| Crystal | Space group | Theory | Remark | Bulk over shear modulus | Longitudinal sound speed [km/s] | Transverse sound speed [km/s] | Mean sound speed [km/s] | Debye temperature [K] | Minimum lattice thermal conductivity [W/(m K)] |
|---|---|---|---|---|---|---|---|---|---|
| AlCr2Se4 | Fd-3m | r²SCAN | metallic, and in good metals electrons carry most of the heat | 2.70 | 4.76 | 2.37 | 2.66 | 285 | 0.69 |
| BaS2 | I4/mcm | r²SCAN+rVV10 | - | 2.22 | 4.37 | 2.32 | 2.59 | 256 | 0.55 |
| Sc4Sn3 | I-43d | r²SCAN | metallic, and in good metals electrons carry most of the heat | 1.73 | 4.96 | 2.83 | 3.15 | 325 | 0.71 |
| K2Tl2PtO6 | C2/m | r²SCAN | - | 2.16 | 3.98 | 2.13 | 2.38 | 280 | 0.72 |
| Sc4CuAg2Al | R-3m | r²SCAN | metallic, and in good metals electrons carry most of the heat | 2.43 | 5.10 | 2.63 | 2.94 | 328 | 0.81 |
| Zr5SbP2 | I4/mcm | r²SCAN | metallic, and in good metals electrons carry most of the heat | 1.60 | 6.07 | 3.55 | 3.93 | 435 | 1.0 |
| KAs4O6(N3) | P6/mmm | r²SCAN | - | 2.62 | 4.18 | 2.10 | 2.36 | 277 | 0.73 |
| Pd6InSn | P4/mmm | r²SCAN | metallic, and in good metals electrons carry most of the heat | 3.68 | 4.44 | 1.98 | 2.24 | 264 | 0.74 |
| MgNi4Ga3 | R-3m | r²SCAN | metallic, and in good metals electrons carry most of the heat | 2.64 | 5.31 | 2.66 | 2.99 | 386 | 1.1 |
| Mg2RhSi | P63/mmc | r²SCAN | metallic, and in good metals electrons carry most of the heat | 1.50 | 6.51 | 3.86 | 4.28 | 499 | 1.2 |
| CrPd2Pt5 | I4/mmm | r²SCAN | metallic, and in good metals electrons carry most of the heat | 3.08 | 4.38 | 2.09 | 2.35 | 283 | 0.78 |
| Zr3Cu4Sn2 | P-62m | r²SCAN | metallic, and in good metals electrons carry most of the heat | 2.01 | 5.12 | 2.80 | 3.12 | 357 | 0.88 |
| NiAlIO6 | P42nm | r²SCAN | - | 1.81 | 7.85 | 4.43 | 4.93 | 680 | 2.0 |
| AgInGeTe4 | I-4 | r²SCAN+rVV10 | - | 1.92 | 3.05 | 1.69 | 1.88 | 176 | 0.35 |
| CaAu2ZnAl2 | P-3m1 | r²SCAN | metallic, and in good metals electrons carry most of the heat | 2.51 | 3.90 | 1.99 | 2.23 | 247 | 0.61 |
| TaVW6 | P4/mmm | r²SCAN | metallic, and in good metals electrons carry most of the heat | 2.28 | 5.12 | 2.70 | 3.01 | 358 | 0.93 |
| Zr2TiIr9 | P4/mmm | r²SCAN | metallic, and in good metals electrons carry most of the heat | 1.77 | 5.39 | 3.06 | 3.40 | 410 | 1.0 |
| BiCrSbO6 | P42nm | r²SCAN+U | - | 2.18 | 6.39 | 3.41 | 3.81 | 493 | 1.4 |
| FeRh8 | I4/mmm | r²SCAN | metallic, and in good metals electrons carry most of the heat | 1.87 | 6.15 | 3.44 | 3.82 | 477 | 1.3 |
| ordered ZnGeAs1.5P0.5 | C2 | r²SCAN | - | 1.57 | 5.17 | 3.04 | 3.36 | 358 | 0.80 |
| Nb3WS8 | R3m | r²SCAN+rVV10 | metallic, and in good metals electrons carry most of the heat | 1.71 | 4.35 | 2.49 | 2.77 | 308 | 0.72 |
| SnNb3S6 | P63/mcm | r²SCAN | metallic, and in good metals electrons carry most of the heat | 1.46 | 5.18 | 3.10 | 3.43 | 369 | 0.82 |
| Sc2PdCu | P4/mmm | r²SCAN | metallic, and in good metals electrons carry most of the heat | 2.65 | 5.11 | 2.56 | 2.87 | 330 | 0.85 |
| La2NiAs2 | P63/mmc | r²SCAN | metallic, and in good metals electrons carry most of the heat | 2.00 | 4.66 | 2.56 | 2.85 | 294 | 0.65 |